{"formula": "SrPdPt3Ag", "sg": "R3m, No. 160", "xc": "r2SCAN+SOC", "V/N [Å³/atom]": 18.4}
{"formula": "Mg2NiN2", "sg": "C2/m, No. 12", "xc": "r2SCAN+rVV10", "ΔEf [eV per atom]": -0.53}